First-principles data

| Crystal | System | Theory | Remark | Result |
|---|---|---|---|---|
| Ti(NH$_{3}$)Br adsorbed on the N/Ti-terminated TiN(100) surface | - | rev-vdW-DF2 | this method missed its lab check | formation energy (against Ti(s), HBr(g), NH3(g) and H2(g)) -1.89 eV |
| O-vacancy defect in a-In-Ga-Zn-O of metal composition In:Ga:Zn = 2:1:1 (atomic) | average over sites, Fermi energy at the conduction band bottom, with respect to ½O$_{2}$ | DFT (r2SCAN) | a learned potential made the glass; not checked against measurements | formation energy (charge +2) 2.75 eV |
| cyclo[C(CF3)CHC(CF3)OSiO] adsorbed on Rh(111) | - | RPBE//rev-vdW-DF2 | the same calculation in rev-vdW-DF2 missed its lab check | formation energy (against HF(g), CH4(g), H2O(g), SiH4(g) and H2(g)) 10.04 eV |
| near-interface hydrogen interstitial in a-Al$_{2}$O$_{3}$/bixbyite-In$_{2}$O$_{3}$(001) | 4.9 Å into the amorphous Al2O3 from interface 2, bonded to 1 O at charge +1, bonded to 2 Al at charge -1, Fermi level at the VBM of bixbyite In2O3, against H2 molecules | HISS | one site in one model; not checked against measurements | formation energy (charge +1) -3.83 eV; formation energy (charge 0) 2.41 eV; formation energy (charge -1) 5.53 eV |
| interstitial H$_{2}$ in amorphous InGaZnO_x (In:Ga:Zn = 3:1:2) | void-adjacent site average, E$_{F}$ = E$_{CBM}$, vs. H$_{2}$(g) | DFT (r2SCAN) | a learned potential made the glass; not checked against measurements | formation energy (charge 0, where H2 stays whole) 0.13 eV |
| CHCHC adsorbed on Si-terminated PtSi(011) (axes b < a < c) | - | r2SCAN+rVV10//rev-vdW-DF2 | the same calculation in rev-vdW-DF2 missed its lab check | formation energy (against CH4(g) and H2(g)) 5.26 eV |
| CC(O)O adsorbed on the Mo(321) surface | - | r2SCAN+rVV10//rev-vdW-DF2 | the same calculation in rev-vdW-DF2 missed its lab check | formation energy (against CH4(g), H2O(g) and H2(g)) 1.06 eV |
| interstitial O in amorphous InGaZnO4 (cooled at 270 K/ps) | at a site where it rests at charge 0 as a peroxide ion, with O bonded to Ga at 1.98 Å, Ga at 2.12 Å, and O bonded to In at 2.09 Å, In at 2.22 Å, Fermi level at the conduction band minimum, against ½O2 | DFT (r2SCAN) | a learned potential made the glass; not checked against measurements, and a related check on crystals missed; a single hole may be bound too weakly; one site in one model; a lower form of another sort isn't counted; the holes would rather be in the valence band | formation energy (charge -1) -0.11 eV |
| CH$_{2}$OH adsorbate on the mixed molybdenum/nitrogen termination of beta-Mo$_{2}$N(001) | - | rev-vdW-DF2 | this method missed its lab check; the program warned about an electronic state | formation energy (against CH4(g), H2O(g) and H2(g)) 0.48 eV |
| CH$_{2}$* on Ru(0001) at an EtCp precoverage of 1.9 nm⁻² | 1.59 nm² surface supercell | rev-vdW-DF2 | this method missed its lab check on clean surfaces | formation energy (against CH4(g) and H2(g)) 0.51 eV |
| CH$_{3}$C(CH$_{3}$)NCHC adsorbate on NiSi$_{2}$(111), Si-terminated | - | RPBE//rev-vdW-DF2 | the same calculation in rev-vdW-DF2 missed its lab check | formation energy (against CH4(g), NH3(g) and H2(g)) 7.46 eV |
| AlH$_{2}$ adsorbed on the Cu(111) surface | - | rev-vdW-DF2 | this method missed its lab check; some starts fell apart, so it may be short-lived | formation energy (against Al(s) and H2(g)) -0.25 eV |